DFT results

Ga on Al's site near the interface of Al2O3 on Al0.25Ga0.75N(0001), 1.7 Å into the amorphous Al2O3 from interface 1, the Ga face, (0001), of Al0.25Ga0.75N against Al2O3, at a site bonded to 5 O / hybrid DFT (HSE06) (remark: one site in one model; a metastable level; this method missed its lab check; includes rebonding) / optical (vertical) defect level for charge -2 → -1, referenced to the valence band edge of Al0.25Ga0.75N 2.26 eV / reorganisation energy released in charge state -1 after vertical charge transition from -2 1.38 eV / ΔQ between the relaxed geometries of charge states -1 and -2 4.6 amu^½ Å
O vacancy near the SiO2/polar-Al0.25Ga0.75N interfaces, 4.1 Å into the amorphous SiO2 from interface 2, the N face, (000-1), of Al0.25Ga0.75N against SiO2, at a site bonded to 2 Si / hybrid DFT (HSE06) (remark: one site in one model; a metastable level; this method missed its lab check) / optical (vertical) defect level for charge +2 → +1, referenced to the valence band edge of Al0.25Ga0.75N 3.89 eV / reorganisation energy released in charge state +1 after vertical charge transition from +2 2.66 eV / ΔQ between the relaxed geometries of charge states +2 and +1 6.7 amu^½ Å